First-principles data

At the r²SCAN level, the (110) surface of Ag16GaB15Se32 (I-4) shows a surface energy of 0.19 J m⁻².

At the r²SCAN+rVV10 level, the (10-4) facet of Cs3HTe2 (P21/c, no. 14) shows a surface energy of 0.23 J m⁻².

At the r²SCAN level, the (100) facet of Br3Ca3N (P21/m, no. 11) shows a surface energy of 0.21 J m⁻².

At the r²SCAN level, the (20-21) surface of Ti2Ni3Be (P63/mmc) shows a surface energy of 2.44 J m⁻².

At the r²SCAN+rVV10 level, the (103) surface of SbPO2F6 (P-1) shows a surface energy of 0.13 J m⁻².

According to r²SCAN, the (10-11) facet of GaHfRh (P-62m, no. 189) has a surface energy of 1.85 J m⁻².

According to r²SCAN, the (001) facet of Ag3Ga8Y3 (Immm, no. 71) has a surface energy of 1.10 J m⁻².

According to r²SCAN+rVV10, the (100) surface of Ag2GeSe2S (Cmc21) has a surface energy of 0.24 J m⁻².

At the r²SCAN level, the (20-21) facet of InLaPd (P-62m, no. 189) shows a surface energy of 1.01 J m⁻².

At the r²SCAN level, the (11-22) facet of Ba3CoN3 (P63/m, no. 176) shows a surface energy of 0.57 J m⁻².

At the r²SCAN level, the (10-10) surface of Zr6Ti4Al3Sb3 (P-62m) shows a surface energy of 1.69 J m⁻².

According to r²SCAN, the (001) facet of CoMg3Sc2 (P4/mmm, no. 123) has a surface energy of 0.81 J m⁻².